Simulation summary

Cs2Th(PO4)2 (space group I41/amd) / r²SCAN shifted to the HSE06 gap / onset of direct absorption at 1 per μm: 6.68 eV / calculated onset above band gap: 1.20 eV / onset of direct absorption at 10 per μm: 6.85 eV / direct absorption at 589 nm: 0.00 per μm / efficiency of an ideal solar cell 0.5 μm thick by direct absorption: 0.0 %
iron oxyfluoride (space group Pmc2_1) / r²SCAN+U shifted to the HSE06 gap / onset of direct absorption at 1 per μm: 3.93 eV / calculated onset above band gap: 0.17 eV / onset of direct absorption at 10 per μm: 4.04 eV / direct absorption at 589 nm: 0.00 per μm / efficiency of an ideal solar cell 0.5 μm thick by direct absorption: 0.1 %
Mg3V2Si4O14 (space group C2/c) / r²SCAN+U shifted to the HSE06 gap / onset of direct absorption at 1 per μm: 3.26 eV / calculated onset above band gap: 0.21 eV / onset of direct absorption at 10 per μm: 3.31 eV / direct absorption at 589 nm: 0.00 per μm / efficiency of an ideal solar cell 0.5 μm thick by direct absorption: 2.4 %
rubidium tetrachlorocuprate (space group P4/mmm) / r²SCAN+rVV10 shifted to the HSE06 gap / onset of direct absorption at 1 per μm: 3.00 eV / calculated onset above band gap: 0.04 eV / onset of direct absorption at 10 per μm: 3.00 eV / direct absorption at 589 nm: 0.00 per μm / efficiency of an ideal solar cell 0.5 μm thick by direct absorption: 1.7 %
BiScO3 (space group R-3) / r²SCAN shifted to the HSE06 gap / onset of direct absorption at 1 per μm: 3.45 eV / calculated onset above band gap: 0.02 eV / onset of direct absorption at 10 per μm: 4.32 eV / direct absorption at 589 nm: 0.00 per μm / efficiency of an ideal solar cell 0.5 μm thick by direct absorption: 1.4 %
lead(II) oxide (space group Fmm2) / r²SCAN+rVV10 shifted to the HSE06 gap / onset of direct absorption at 1 per μm: 2.98 eV / calculated onset above band gap: 0.27 eV / onset of direct absorption at 10 per μm: 3.46 eV / direct absorption at 589 nm: 0.00 per μm / efficiency of an ideal solar cell 0.5 μm thick by direct absorption: 4.3 %
NaOH (space group P21/m) / r²SCAN+rVV10 shifted to the HSE06 gap / onset of direct absorption at 1 per μm: 5.40 eV / calculated onset above band gap: 0.03 eV / onset of direct absorption at 10 per μm: 6.17 eV / direct absorption at 589 nm: 0.00 per μm / efficiency of an ideal solar cell 0.5 μm thick by direct absorption: 0.0 %
C3H9N9O (space group P21) / r²SCAN+rVV10 shifted to the HSE06 gap / onset of direct absorption at 1 per μm: 5.00 eV / calculated onset above band gap: 0.06 eV / onset of direct absorption at 10 per μm: 5.45 eV / direct absorption at 589 nm: 0.00 per μm / efficiency of an ideal solar cell 0.5 μm thick by direct absorption: 0.0 %
CsEuZnO3 (space group Cmcm) / r²SCAN shifted to the HSE06 gap / onset of direct absorption at 1 per μm: 3.52 eV / calculated onset above band gap: 0.28 eV / onset of direct absorption at 10 per μm: 4.29 eV / direct absorption at 589 nm: 0.00 per μm / efficiency of an ideal solar cell 0.5 μm thick by direct absorption: 1.1 %
Cs2CrVBr6 (space group C2/m) / r²SCAN+U+rVV10 shifted to the HSE06 gap / onset of direct absorption at 1 per μm: 2.89 eV / calculated onset above band gap: 0.04 eV / onset of direct absorption at 10 per μm: 5.40 eV / direct absorption at 589 nm: 0.00 per μm / efficiency of an ideal solar cell 0.5 μm thick by direct absorption: 2.1 %
VO2(IO3) (space group Cc) / r²SCAN+rVV10 shifted to the HSE06 gap / onset of direct absorption at 1 per μm: 3.50 eV / calculated onset above band gap: 0.17 eV / onset of direct absorption at 10 per μm: 3.57 eV / direct absorption at 589 nm: 0.00 per μm / efficiency of an ideal solar cell 0.5 μm thick by direct absorption: 1.5 %
NaBeInCl4 (space group P21/m) / r²SCAN+rVV10 shifted to the HSE06 gap / onset of direct absorption at 1 per μm: 4.86 eV / calculated onset above band gap: 0.35 eV / onset of direct absorption at 10 per μm: 4.94 eV / direct absorption at 589 nm: 0.00 per μm / efficiency of an ideal solar cell 0.5 μm thick by direct absorption: 0.0 %
RaMnPoO6 (space group P312) / r²SCAN shifted to the HSE06 gap / onset of direct absorption at 1 per μm: 3.16 eV / calculated onset above band gap: 0.24 eV / onset of direct absorption at 10 per μm: 3.68 eV / direct absorption at 589 nm: 0.00 per μm / efficiency of an ideal solar cell 0.5 μm thick by direct absorption: 3.3 %
Fr3NbTeS3 (space group R3m) / r²SCAN+rVV10 shifted to the HSE06 gap / onset of direct absorption at 1 per μm: 3.01 eV / calculated onset above band gap: 0.06 eV / onset of direct absorption at 10 per μm: 3.14 eV / direct absorption at 589 nm: 0.00 per μm / efficiency of an ideal solar cell 0.5 μm thick by direct absorption: 4.3 %
C14H14BrNO2 (space group Cc) / r²SCAN+rVV10 shifted to the HSE06 gap / onset of direct absorption at 1 per μm: 5.57 eV / calculated onset above band gap: 0.06 eV / onset of direct absorption at 10 per μm: 5.78 eV / direct absorption at 589 nm: 0.00 per μm / efficiency of an ideal solar cell 0.5 μm thick by direct absorption: 0.0 %
Na5SbS4Cl2 (space group Amm2) / r²SCAN+rVV10 shifted to the HSE06 gap / onset of direct absorption at 1 per μm: 3.71 eV / calculated onset above band gap: 0.35 eV / onset of direct absorption at 10 per μm: 3.87 eV / direct absorption at 589 nm: 0.00 per μm / efficiency of an ideal solar cell 0.5 μm thick by direct absorption: 0.6 %
SbO(AsO4) (space group P212121) / r²SCAN shifted to the HSE06 gap / onset of direct absorption at 1 per μm: 4.59 eV / calculated onset above band gap: 0.62 eV / onset of direct absorption at 10 per μm: 5.51 eV / direct absorption at 589 nm: 0.00 per μm / efficiency of an ideal solar cell 0.5 μm thick by direct absorption: 0.0 %
RbPbClF2 (space group Cmcm) / r²SCAN shifted to the HSE06 gap / onset of direct absorption at 1 per μm: 5.63 eV / calculated onset above band gap: 0.15 eV / onset of direct absorption at 10 per μm: 5.77 eV / direct absorption at 589 nm: 0.00 per μm / efficiency of an ideal solar cell 0.5 μm thick by direct absorption: 0.0 %
Ba3LaInW2O12 (space group R3m) / r²SCAN shifted to the HSE06 gap / onset of direct absorption at 1 per μm: 4.62 eV / calculated onset above band gap: 0.14 eV / onset of direct absorption at 10 per μm: 4.94 eV / direct absorption at 589 nm: 0.00 per μm / efficiency of an ideal solar cell 0.5 μm thick by direct absorption: 0.0 %
K3ZnF5 (space group I4/mcm) / r²SCAN shifted to the HSE06 gap / onset of direct absorption at 1 per μm: 6.69 eV / calculated onset above band gap: 0.16 eV / onset of direct absorption at 10 per μm: 8.21 eV / direct absorption at 589 nm: 0.00 per μm / efficiency of an ideal solar cell 0.5 μm thick by direct absorption: 0.0 %
Rb2NaTlBr4 (space group P2/m) / r²SCAN+rVV10 shifted to the HSE06 gap / onset of direct absorption at 1 per μm: 4.56 eV / calculated onset above band gap: 0.22 eV / onset of direct absorption at 10 per μm: 5.07 eV / direct absorption at 589 nm: 0.00 per μm / efficiency of an ideal solar cell 0.5 μm thick by direct absorption: 0.0 %
CsHS2O7 (space group P-1) / r²SCAN shifted to the HSE06 gap / onset of direct absorption at 1 per μm: 8.54 eV / calculated onset above band gap: 1.04 eV / onset of direct absorption at 10 per μm: 9.11 eV / direct absorption at 589 nm: 0.00 per μm / efficiency of an ideal solar cell 0.5 μm thick by direct absorption: 0.0 %
Ba3CuPtO6 (space group C2/c) / r²SCAN shifted to the HSE06 gap / onset of direct absorption at 1 per μm: 3.26 eV / calculated onset above band gap: 0.04 eV / onset of direct absorption at 10 per μm: 3.45 eV / direct absorption at 589 nm: 0.00 per μm / efficiency of an ideal solar cell 0.5 μm thick by direct absorption: 2.4 %
CsBe2InF8 (space group C2/m) / r²SCAN shifted to the HSE06 gap / onset of direct absorption at 1 per μm: 7.70 eV / calculated onset above band gap: 0.17 eV / onset of direct absorption at 10 per μm: 8.66 eV / direct absorption at 589 nm: 0.00 per μm / efficiency of an ideal solar cell 0.5 μm thick by direct absorption: 0.0 %
K3Zn(NO3)Cl4 (space group Pnma) / r²SCAN shifted to the HSE06 gap / onset of direct absorption at 1 per μm: 6.31 eV / calculated onset above band gap: 0.82 eV / onset of direct absorption at 10 per μm: 6.58 eV / direct absorption at 589 nm: 0.00 per μm / efficiency of an ideal solar cell 0.5 μm thick by direct absorption: 0.0 %
Rb2KNaH4 (space group Cmcm) / r²SCAN shifted to the HSE06 gap / onset of direct absorption at 1 per μm: 3.89 eV / calculated onset above band gap: 0.09 eV / onset of direct absorption at 10 per μm: 4.57 eV / direct absorption at 589 nm: 0.00 per μm / efficiency of an ideal solar cell 0.5 μm thick by direct absorption: 0.1 %
Y(OH)2Br (space group P21/m) / r²SCAN+rVV10 shifted to the HSE06 gap / onset of direct absorption at 1 per μm: 5.92 eV / calculated onset above band gap: 0.75 eV / onset of direct absorption at 10 per μm: 6.16 eV / direct absorption at 589 nm: 0.00 per μm / efficiency of an ideal solar cell 0.5 μm thick by direct absorption: 0.0 %
FeNbO3F (space group P2_1/m) / r²SCAN+U shifted to the HSE06 gap / onset of direct absorption at 1 per μm: 3.28 eV / calculated onset above band gap: 0.53 eV / onset of direct absorption at 10 per μm: 4.29 eV / direct absorption at 589 nm: 0.00 per μm / efficiency of an ideal solar cell 0.5 μm thick by direct absorption: 1.8 %
Tl2MgCl3F (space group Immm) / r²SCAN+rVV10 shifted to the HSE06 gap / onset of direct absorption at 1 per μm: 3.40 eV / calculated onset above band gap: 0.25 eV / onset of direct absorption at 10 per μm: 4.57 eV / direct absorption at 589 nm: 0.00 per μm / efficiency of an ideal solar cell 0.5 μm thick by direct absorption: 1.5 %
TlF4 (space group C2/m) / r²SCAN+rVV10 shifted to the HSE06 gap / onset of direct absorption at 1 per μm: 4.85 eV / calculated onset above band gap: 0.48 eV / onset of direct absorption at 10 per μm: 5.47 eV / direct absorption at 589 nm: 0.00 per μm / efficiency of an ideal solar cell 0.5 μm thick by direct absorption: 0.0 %
SrZn(OH)4·H2O (space group P-1) / r²SCAN shifted to the HSE06 gap / onset of direct absorption at 1 per μm: 5.59 eV / calculated onset above band gap: 0.05 eV / onset of direct absorption at 10 per μm: 6.79 eV / direct absorption at 589 nm: 0.00 per μm / efficiency of an ideal solar cell 0.5 μm thick by direct absorption: 0.0 %
Sr3TeO4I2 (space group Amm2) / r²SCAN shifted to the HSE06 gap / onset of direct absorption at 1 per μm: 4.63 eV / calculated onset above band gap: 0.38 eV / onset of direct absorption at 10 per μm: 5.15 eV / direct absorption at 589 nm: 0.00 per μm / efficiency of an ideal solar cell 0.5 μm thick by direct absorption: 0.0 %